Calculated properties

4H-carborundum, Nb_Si, 4H polytype, charge 0, spin 1/2, on the quasi-cubic site of Si, about C1 symmetry, nucleus: C with 3 Si at 1.86 to 1.87 Å and 1 Nb at 2.12 Å, 2.12 Å from the atom with the most spin by HSE06 (remark: not fully relaxed) -> principal ¹³C hyperfine value (smallest in size) -12.3 MHz, principal ¹³C hyperfine value (middle in size) -15.1 MHz, principal ¹³C hyperfine value (largest in size) -16.9 MHz, core-polarization part of the isotropic ¹³C hyperfine coupling 0.98 MHz
C (Fd-3m), Zn on C's site, charge +1, spin 3/2, about Td symmetry, nucleus: C with 4 C at 1.50 to 1.55 Å, 1.5 Å from the atom with the most spin, mean of 12 alike by HSE06 -> principal ¹³C hyperfine value (smallest in size) -2.05 MHz, principal ¹³C hyperfine value (middle in size) -4.82 MHz, principal ¹³C hyperfine value (largest in size) -5.70 MHz, core-polarization part of the isotropic ¹³C hyperfine coupling -0.53 MHz